{"compound": "ScSi2Y", "space_group": "#38", "method": "derived from the RPA on formation and cohesion (on PBEsol's orbitals)", "negative of the RPA specific enthalpy of formation [kJ/g]": 1.668}
{"compound": "BY", "space_group": "#63", "method": "derived from the RPA on formation and cohesion (on PBEsol's orbitals)", "negative of the RPA specific enthalpy of formation [kJ/g]": 0.849}
{"compound": "YB2C", "space_group": "Pbam", "method": "derived from the RPA on formation and cohesion (on PBEsol's orbitals)", "negative of the RPA specific enthalpy of formation [kJ/g]": 1.999}
{"compound": "Ni2ZrAl", "space_group": "Fm-3m", "method": "derived from the RPA on formation and cohesion (on PBEsol's orbitals)", "negative of the RPA specific enthalpy of formation [kJ/g]": 0.959}
{"compound": "B20 RhSi", "space_group": "#198", "method": "derived from the RPA on formation and cohesion (on PBEsol's orbitals)", "negative of the RPA specific enthalpy of formation [kJ/g]": 1.115}
{"compound": "Ni4SiY", "space_group": "#65", "method": "derived from the RPA on formation and cohesion (on PBEsol's orbitals)", "negative of the RPA specific enthalpy of formation [kJ/g]": 0.914}
{"compound": "CoSiV", "space_group": "#62", "method": "derived from the RPA on formation and cohesion (on PBEsol's orbitals)", "negative of the RPA specific enthalpy of formation [kJ/g]": 1.154}